substitutional gallium on an iridium site in a-Ir₄₅Ta₅₅, mean over sites by RPBE on r2SCAN geometries (remark: the same calculation in r2SCAN missed its lab check; a learned potential made the glass; only 2 sites gave a value; sites were chosen for an easy hop of the host's atom) -> activation energy of the vacancy hop relative to that of Ir itself (difference in barriers minus vacancy binding) -0.20 eV